Calculated properties

r²SCAN gives Ra₂SrPtO₆ [Fm3̄m] a DOS near E_F (about ±0.4 eV) of 0.668 states/eV per atom.